1. NaDyO$_2$ (space group R$\bar{3}$m): r2SCAN ΔE$_f$ -3.07 eV atom⁻¹